Simulation summary

HSE06 run on CsRbPb2Br6 (space group P4/mmm), +2.4% shear strain between [110] and [001] finished: mean NN distance = 3.212 Å, minimum first-shell distance around Cs = 4.185 Å, longest Cs–X distance (X = first-shell neighbor) = 4.264 Å
r2SCAN run on Sr-Au-Al compound SrAuAl (space group Pnma), with the lattice vectors of CaAuAl finished: mean NN distance = 2.739 Å, Sr-site bond length averaged over the 16 nearest neighbours = 3.383 Å
r2SCAN run on Ti-Pt-Al compound TiPt2Al5 (space group I4/mmm), uniaxial ε_[100] = +2.4%, ε_⊥ = 0 finished: mean NN distance = 2.598 Å, minimum first-shell distance around Pt = 2.510 Å, longest Pt–X distance (X = first-shell neighbor) = 2.927 Å
HSE06 run on indium vanadate (space group I4_1/a), shear strain of +3% between the [100] and [001] directions finished: mean NN distance = 1.797 Å, minimum first-shell distance around V = 1.711 Å, longest V–X distance (X = first-shell neighbor) = 1.725 Å
r2SCAN run on Sn2BO3Br (space group P321), with the lattice vectors of Pb2BO3Br finished: mean NN distance = 1.923 Å, Sn-site bond length averaged over the 3 nearest neighbours = 2.259 Å
HSE06 run on Pb3Si3N8 (space group P-6), +1.6% equibiaxial strain in (0001), other strain components zero finished: mean NN distance = 1.849 Å, minimum first-shell distance around Pb = 2.077 Å, longest Pb–X distance (X = first-shell neighbor) = 2.201 Å
r2SCAN run on Zr5Ru4In (space group P4/mmm), +2.4% uniaxial strain along [100], other dimensions held finished: mean NN distance = 2.868 Å, minimum first-shell distance around Zr = 2.829 Å, longest Zr–X distance (X = first-shell neighbor) = 3.321 Å
r2SCAN run on WCo2Zn (space group P4/mmm), -2.4% biaxial strain in the (001) plane, other dimensions held finished: mean NN distance = 2.470 Å, minimum first-shell distance around Zn = 2.443 Å, longest Zn–X distance (X = first-shell neighbor) = 2.637 Å
r2SCAN run on AlGaAsSb (space group P2/m), with the lattice vectors of GaAlPSb finished: mean NN distance = 2.482 Å, As-site bond length averaged over the 4 nearest neighbours = 2.489 Å
r2SCAN+D3(BJ) run on Sn2CdO3 (tin cadmium oxide) (space group Pmn2_1), with the lattice vectors of Sn2MgO3 finished: mean NN distance = 2.072 Å, Cd-site bond length averaged over the 3 nearest neighbours = 2.134 Å
r2SCAN run on Pt-Au-Cd compound Pt3AuCd4 (space group P4/mmm), with the lattice vectors of Pt3AuZn4 finished: mean NN distance = 2.685 Å, Cd-site bond length averaged over the 12 nearest neighbours = 2.752 Å
PBEsol run on CrAu5 (space group C2/m), +2% uniaxial strain along [001], other dimensions held finished: mean NN distance = 2.825 Å, minimum first-shell distance around Au = 2.793 Å, longest Au–X distance (X = first-shell neighbor) = 2.911 Å